DFT results

Calculations on a surface Hf atom (bonded to 5 O and N, and to Cl of the adsorbate; 1.3 Å below the adsorbate-free surface's top heavy atom; one of 2 alike) beside intact adsorbed HfCl4 on aminated m-HfO2(001) surface with bridging NH2 and bridging OH coverages of 3.8 and 3.8 nm⁻², respectively (surface coverage 0.95 nm⁻²) with HSE06 ΔSCF on r2SCAN+rVV10 geometries (remark: its lab check passed, but had no case like this; the surface is metastable, as it has a lower form; its calibration, in a metal, may not carry over; less sure for a transition metal in a compound) yield a BE(Hf 4f7/2) relative to E_vac of the surface prior to adsorption (single-line experimental calibration) of 20.53 eV.